Simulation summary

Si on Hf's site near the interface of monoclinic HfO2(001) on amorphous SiO2, 3.9 Å into monoclinic HfO₂ from interface 1, site bonded to 7 O by r2SCAN meta-GGA (remark: one site in one model; a metastable level in HSE06; the same calculation in HSE06 missed its lab check) → E(0/-1) − Ev, m-HfO₂ 4.16 eV, E(-1/-2) − Ev, m-HfO₂ 4.14 eV